{"compound": "Li2YAtO6", "space_group": "R-3, #148", "method": "r2SCAN+SOC", "valence spin splitting [meV]": 0.00, "valence spin splitting coefficient α [eV Å]": 0.00, "conduction spin splitting [meV]": 0.00, "conduction spin splitting coefficient α [eV Å]": 0.00}
{"compound": "Li2ScIO6", "space_group": "R3, #146", "method": "DFT-r2SCAN", "distance to the next valence band [eV]": 0.00}
{"compound": "Cu2PtSi", "space_group": "Imm2, #44", "method": "DFT-r2SCAN", "calculated band gap [eV]": 0.0}
{"compound": "BaScO(AsO4)", "space_group": "C2/c, #15", "method": "DFT-r2SCAN", "calculated band gap [eV]": 3.6}
{"compound": "MgRhAu", "space_group": "Cm, #8", "method": "DFT-r2SCAN", "reflectance (450 nm) [%]": 53, "reflectance (550 nm) [%]": 53, "reflectance (633 nm) [%]": 56, "reflectance (650 nm) [%]": 56}
{"compound": "K2Hg2CdSe4", "space_group": "C2/m", "method": "r2SCAN+rVV10", "electrons per atom (filled shells, Se 4p)": 5.1, "band centre from the valence band top (filled shells, Se 4p) [eV]": -2.02}
{"compound": "AgNi2Se3", "space_group": "P-3m1, #164", "method": "DFT-r2SCAN", "permittivity at 633 nm (ε1)": 1.7, "permittivity at 633 nm (ε2)": 22}
{"compound": "In3ZrF7", "space_group": "P1", "method": "r2SCAN+rVV10", "bulk modulus [GPa]": 22}
{"compound": "Cu2ZnSiSe3S", "space_group": "Cm, #8", "method": "DFT-r2SCAN", "elastic constant (C44) [GPa]": 44.2, "elastic constant (C55) [GPa]": 45.9, "elastic constant (C66) [GPa]": 21.0, "elastic constant (C15) [GPa]": -0.5, "elastic constant (C25) [GPa]": -0.4, "elastic constant (C35) [GPa]": -0.7}
{"compound": "Ba2PuTaO6", "space_group": "Fm-3m, #225", "method": "DFT-HSE06", "calculated least direct gap [eV]": 1.98}
{"compound": "PbZr3O8", "space_group": "I-42m, #121", "method": "DFT-r2SCAN", "hole mass (in the ab plane) [m_e]": 3.4, "hole mass (along c) [m_e]": 6.8}
{"compound": "TbCu4In", "space_group": "F-43m, #216", "method": "DFT-r2SCAN", "reflectance (450 nm) [%]": 62, "reflectance (550 nm) [%]": 70, "reflectance (633 nm) [%]": 73, "reflectance (650 nm) [%]": 73}